[r2SCAN meta-GGA] Re2WMoO12 [P4mm] (remark: doubtful: it includes the strain energy of another functional's geometry): energy of mixing ΔE_mix (reference states: W3MoO12 and Re3MoO12, both in space group P4mm) = 10.10 meV per atom